Simulation summary

[r2SCAN+rVV10] CrInS3 (space group Cmc21): mean spins with what they induce (Cr) = 3 μB